crystal & symmetry & system & theory & remark & O 1s core-level shift relative to the same site in the perfect crystal [eV] & O 1s core-level binding energy shift relative to the average over O sites in the perfect crystal [eV] & initial-state O 1s binding-energy shift with respect to the corresponding site in the pristine crystal [eV] & ΔE$_B$(O 1s) due to final-state effects (vs. the same site in the pristine host) [eV] \\
\hline
InGaZnO$_4$ & P2/m, monoclinic & Al$_{\mathrm{Zn}}$, Ga and Zn ordered in rows, charge +1, atom: O with 2 Ga at 1.91 Å, 1 Zn at 2.02 Å and 1 Al at 2.24 Å, 2.2 Å from the defect & r²SCAN ΔSCF & such values missed their lab check & 0.80 & 1.06 & 0.77 & 0.03 \\